First-principles data

r2SCAN+rVV10 predicts that Fm-3m Cs2PtCl6(100) on P3121 GeO2(10-11) has a work of separation of 0.13 J/m², a shortest distance across of 3.03 Å and an interface dipole of -0.07 eV.
r²SCAN predicts that tetragonal PtSrGe2Si (I4mm, No. 107) has a field gradient Vzz (Pt) of -11.3 ×10²¹ V/m² and a field gradient's asymmetry (Pt) of 0.00.
r2SCAN+SOC gives monoclinic Ge3As2P (C2/m, No. 12) (remark: The undoped crystal's own electrons and holes change the coefficient by 10 μV/K or more up to 10¹⁸ per cm³ at 600 K and up to 10¹⁹ at 900 K, and the second set's often at heavier doping and lower temperature too. Those values hang on the gap, and on giving electrons and holes the same relaxation time. r2SCAN usually makes a gap too narrow. HSE06 gives these bands a gap of 0.98 eV) a undoped conductivity over relaxation time (300 K) of 6.1e-06 ×10¹⁸ per Ω m s.
r²SCAN gives iridium-193 Mössbauer spectra of orthorhombic AlIrBa (Pnma, No. 62) a quadrupole splitting (Ir) of -1.68 mm/s, a field gradient Vzz (Ir) of -9.68 ×10²¹ V/m² and a field gradient's asymmetry (Ir) of 0.89.
r2SCAN+rVV10 with HSE06 band edges predicts that the monoclinic Pd7Se2(10-1)/orthorhombic ZnAs(100) interface (remark: this method failed a lab check: a barrier's change between two metals on one substrate) has an electron barrier of 0.71 eV and a hole barrier of 0.20 eV.
r2SCAN+rVV10 gives AuBi2As (R3m) a field gradient Vzz (Au) of -6.82 ×10²¹ V/m², a field gradient's asymmetry (Au) of 0.00, a quadrupole coupling size (Au) of 90.2 MHz and a highest NQR line (Au) of 45.1 MHz.
HSE06 predicts that substitutional ruthenium in alpha-germanium (remark: further charges may be stable) has a transition level above valence band (0/-1) of 0.57 eV and a transition level below conduction band (0/-1) of 0.20 eV.
r2SCAN+SOC gives tetragonal Zn2CuMn (P4/mmm, No. 123) a magnetic anisotropy constant of -0.74 MJ/m³ and a magnetic anisotropy energy of -0.25 meV per magnetic atom.
r2SCAN+rVV10 gives the 197Au Mössbauer spectrum of Sr2Au2Bi (Immm) a quadrupole splitting (Au) of 3.84 mm/s, a field gradient Vzz (Au) of 34.8 ×10²¹ V/m² and a field gradient's asymmetry (Au) of 0.49.
r2SCAN+SOC predicts that trigonal PtMnI6 (P-31m, No. 162) has an orbital moments (spins along c, Mn) of 0.037 μB and an orbital moments (spins along [1 −1 0], Mn) of 0.026 μB.
r2SCAN+rVV10 gives orthorhombic HgKSbTe3 (Cmc21, No. 36) a quadrupole coupling size (Hg) of 111 MHz, a highest NQR line (Hg) of 61.9 MHz and a field gradient's asymmetry (Sb) of 0.20.
r2SCAN+rVV10 predicts that hexagonal AuSn(10-11) on tetragonal Sr2Nb5O9(001) (remark: the work of separation and contact potential missed their lab checks) has a contact potential of 2.63 eV.